Co21In2B6 (Fm-3m): theory against experiment

### Lattice constant a
| source | value | notes |
|---|---|---|
| PBE | 10.58 Å | calculated |
| experiment | 10.58 Å | Cr23C6 type (tau) |